First-principles data

DFT (LDA) predicts that Sb substituting for Se (next to 3 Zr) in ZrMoSe2Te2 (P3m1) (12.5% Sb) has a density of states within about 0.4 eV of the Fermi energy of 0.476 states/eV per atom.
DFT-PBEsol gives a neutral vacant Si site (site 1 of 3) in Co3Ru2Si5 (P4/mmm) (simulation box of 40 atoms) a density of states within about 0.4 eV of the Fermi energy of 0.521 states/eV per atom, a DOS spin polarization near E_F of -1.14 %, a cell spin magnetic moment of 0.478 Bohr magnetons and a max. atomic spin moment m_s of 0.084 Bohr magnetons.
DFT-PBE predicts that a Zn-on-Mg substitution in MgLi7 (P-6m2) (1 out of 6) has a density of states within about 0.4 eV of the Fermi energy of 0.445 states/eV per atom.
DFT (r2SCAN) gives SiTiN2 (R-3m) a density of states within about 0.4 eV of the Fermi energy of 0.199 states/eV per atom.
DFT-PBE gives a F-on-C substitution in Si7C (P-43m) (1 out of 4) a density of states within about 0.4 eV of the Fermi energy of 0.180 states/eV per atom.
optB88-vdW gives Pt6GeSi2 (P-6) a density of states within about 0.4 eV of the Fermi energy of 0.240 states/eV per atom.
r²SCAN+rVV10 predicts that Zr substituting for Hf (next to 4 C and 2 N) in TiHfCN (P4mm) (12.5% Zr) has a density of states within about 0.4 eV of the Fermi energy of 0.246 states/eV per atom.
DFT-PBEsol gives a 2D sheet of ReMoSe4 a density of states within about 0.4 eV of the Fermi energy of 0.367 states/eV per atom.
DFT (LDA) predicts that a neutral C interstitial in NiAl (R-3m) (32-atom cell) has a density of states within about 0.4 eV of the Fermi energy of 0.481 states/eV per atom.
DFT-PBE gives a neutral Hg interstitial in HgCs2GeCl6 (Amm2) (simulation box of 30 atoms) a density of states within about 0.4 eV of the Fermi energy of 0.056 states/eV per atom.
DFT (r2SCAN) gives Zr5TiN6 (P-6m2) a density of states within about 0.4 eV of the Fermi energy of 0.286 states/eV per atom.
DFT-PBEsol predicts that WTi2Ge6 (C222) has a density of states within about 0.4 eV of the Fermi energy of 0.348 states/eV per atom.
DFT (r2SCAN) gives ordered BiTa1.5Nb0.5Ge2Sb (I4mm) a density of states within about 0.4 eV of the Fermi energy of 0.268 states/eV per atom.
rev-vdW-DF2 gives PtSnSe4 (P2/m) a density of states within about 0.4 eV of the Fermi energy of 0.145 states/eV per atom.
AM05 gives a neutral vacant Cu site in Al6CuPt2 (P-3m1) (simulation box of 36 atoms) (remark: doubtful) a density of states within about 0.4 eV of the Fermi energy of 0.334 states/eV per atom.
DFT (LDA) predicts that Al2Mo (Cmmm) has a density of states within about 0.4 eV of the Fermi energy of 0.657 states/eV per atom.
PW91 gives Zr4C3N (Pm-3m) (remark: doubtful) a density of states within about 0.4 eV of the Fermi energy of 0.207 states/eV per atom.
DFT-PBEsol gives a neutral Au-on-Pt antisite in AuPtBa2As2 (P-6m2) (simulation box of 24 atoms) a density of states within about 0.4 eV of the Fermi energy of 0.267 states/eV per atom.
DFT-PBEsol predicts that a neutral Al-on-Ti antisite (6-fold site) in AlNb2TiC2 (P3m1) (simulation box of 48 atoms) has a density of states within about 0.4 eV of the Fermi energy of 0.348 states/eV per atom.
rev-vdW-DF2 gives Hf2MgCaP4 (P4/mmm) a density of states within about 0.4 eV of the Fermi energy of 0.274 states/eV per atom.
DFT-PBE predicts that the (11-20) surface of CrSe (P63/mmc) (7.4 Å film) (remark: not the ground state) has a density of states within about 0.4 eV of the Fermi energy of 0.603 states/eV per atom, a DOS spin polarization near E_F of 42.26 % and a max. atomic spin moment m_s of 4.069 Bohr magnetons.
WC gives W3Ta2Ge2Si8 (Fmm2) a density of states within about 0.4 eV of the Fermi energy of 0.253 states/eV per atom.
DFT (r2SCAN) gives an Ag-on-Cd substitution in CdPt6Li (P4/mmm) (1 out of 4) a density of states within about 0.4 eV of the Fermi energy of 0.657 states/eV per atom.
DFT-PBE gives BaReO3 (Pm-3m) (remark: doubtful) a density of states within about 0.4 eV of the Fermi energy of 0.569 states/eV per atom.